DFT results

SiHF3(ads) → SiHF2(ads) + F(ads) on Si-terminated Mo5Si3(110) | rev-vdW-DF2 | Si–F distance in the transition state, breaking bond: 1.77 Å | imaginary frequency of the transition state (magnitude, rigid slab): 56 cm^-1 | Bader charge on the adsorbate in the transition state (net): -0.35 e | ZPE correction to E_a,fwd: -0.03 eV